Compound; Space group; System; Method; Remark; Result; lab value
CdAg₂GeS₄; Pc, no. 7; -; DFT (r2SCAN); -; formation energy per atom -0.45 eV atom⁻¹; -
YAgS2; R3m; -; hybrid DFT (HSE06); -; "calculated minimum direct band gap 3.32 eV; calculated SOC-corrected band gap 2.68 eV; density 4.54 g/cm3; decomposition energy (negative if stable) 25 meV atom⁻¹"; -
GeMoO₂; P1̄, no. 2; -; DFT (r2SCAN); -; "density 6.54 g/cm3; decomposition energy (negative if stable) 193 meV atom⁻¹; cohesive energy per atom 5.19 eV atom⁻¹; N(E_F) 0.17 per eV per atom"; -
FeIn₃ intermetallic; P4₂/mnm, no. 136; (101) surface, non-spin-polarized; DFT (LDA); -; γ_surf 1.31 J m-2; -
lithium lanthanum ruthenium oxide LiLa₂RuO₆; P2₁/c, no. 14; -; hybrid DFT (HSE06); -; "calculated minimum direct band gap 2.55 eV; calculated SOC-corrected band gap 2.54 eV"; -
HfPt₆Pb intermetallic; P4/mmm, no. 123; -; DFT (r2SCAN); -; magnetization M 0.00 μB per atom; -
Ti₂Nd₂O₅Se₂; I4/mmm, no. 139; -; DFT (r2SCAN); 4f moments left out; magnetization M 0.00 μB per atom; -
1T-SnSe₂; -; -; r2SCAN+rVV10; -; "density 5.82 g/cm3; decomposition energy (negative if stable) -67 meV atom⁻¹; cohesive energy per atom 3.40 eV atom⁻¹"; density 6.01 g/cm³ (trigonal), cohesive energy 3.03 eV per atom (heats of formation)
aluminum sulfide AlS; R3m, no. 160; -; HSE06+D3; -; magnetization M 0.00 μB per atom; -
Hf3B4; Immm; -; DFT (r2SCAN); -; "Wulff shape elongation 1.03; Wulff shape flatness 1.288; percentage of total facet area from the dominant form in the equilibrium morphology 45 %; weighted surface energy γ̄ (Wulff shape) 2.67 J m-2; nanoparticle formation energy (size 5 nm) -0.655 eV atom⁻¹; particle sphericity from the Wulff construction 0.92"; -
Ca2PtN2; Immm; -; DFT (r2SCAN); -; "density 6.73 g/cm3; decomposition energy (negative if stable) 150 meV atom⁻¹; cohesive energy per atom 4.59 eV atom⁻¹"; -
Hf₃Cu₂ intermetallic; P4₂/mnm, no. 136; non-spin-polarized; r2SCAN+rVV10; -; cell volume per atom 17.6 Å³ per atom; -
lithium barium telluride Li₂BaTe₂; Pnma, no. 62; -; DFT (r2SCAN); -; formation energy per atom -1.54 eV atom⁻¹; -
α-GeS; -; -; an optimally tuned hybrid with spin-orbit coupling; -; calculated energy band gap 1.75 eV; band gap 1.6 eV
scandium iridium oxide Sc₃IrO₆; R3̄, no. 148; -; r2SCANh; -; formation energy per atom -3.08 eV atom⁻¹; -
titanium iron germanide TiFe₆Ge₆; P6/mmm, no. 191; (101̄0) surface; DFT (r2SCAN); -; γ_surf 1.48 J m-2; -
YAu₃Zn₂ intermetallic; P6₃/mmc, no. 194; -; DFT (r2SCAN); -; bulk modulus B_0 111 GPa; -
Ba3TaAs3O; Pnma; Ge on As's site; the study of a defect (r2SCAN+rVV10, against HSE06's band edges, with one trapped carrier's self-interaction removed); -; "defect formation energy at mid-gap under the most favorable growth conditions 1.13 eV; E_form (lowest-energy defect site, midgap E_F, growth conditions favouring the defect) 1.13 eV"; -
Ag2In2Se3S; C2; Si on Se's site; the study of a defect (r2SCAN+rVV10, against HSE06's band edges); -; defect formation energy at mid-gap under the most favorable growth conditions 4.15 eV; -
yttrium bismuth oxide YBiO₃; R3c, no. 161; interstitial nitrogen atom; the study of a defect (r2SCAN, against HSE06's band edges); -; "defect formation energy at mid-gap under the most favorable growth conditions 4.15 eV; formation energy of the interstitial with the Fermi level at midgap, referenced to the pure element 3.12 eV"; -
BaZn2O3; Cmc21; -; hybrid DFT (HSE06); -; calculated minimum direct band gap 3.55 eV; -
rubidium lead selenide Rb₂Pb₂Se₃; P2₁/c, no. 14; -; r2SCAN+rVV10; -; cell volume per atom 33.7 Å³ per atom; -
zinc-blende InP; F-43m; wavelength: 1550; hybrid DFT (HSE06); -; "HSE06 refractive index at 1550 nm 2.94; optical birefringence at a wavelength of 1550 nm based on the HSE06 electronic structure 0.000"; -
SrV3O6; Immm; -; DFT (r2SCAN); -; formation energy per atom -2.69 eV atom⁻¹; -